DFT results

| formula | case | method | remark | core-level Hf 4f7/2 binding-energy shift (relative to the substrate's own line) [eV] | initial-state part of the Hf 4f7/2 shift (relative to the substrate's own line) [eV] | final-state (screening) part of the Hf 4f7/2 shift (relative to the substrate's own line) [eV] |
|---|---|---|---|---|---|---|
| hydroxylated (001) surface of monoclinic HfO₂ with 7.6 bridging OH groups per nm² | surface Hf atom (bonded to 6 O and H; 1.1 Å below the adsorbate-free surface's top heavy atom) beside reacted B2H6 (rearranged), surface coverage 0.95 nm⁻² | r²SCAN ΔSCF on r²SCAN+rVV10 geometries | its lab check passed, but had no case like this; other products may be lower; less sure for a transition metal in a compound | 0.27 | 0.12 | 0.15 |